Calculations on a neutral niobium-on-zirconium antisite in ZrNbMo (space group Imma, #74) (36-atom supercell, elemental reference states) with PBEsol yield a ΔE_f of 0.43 eV.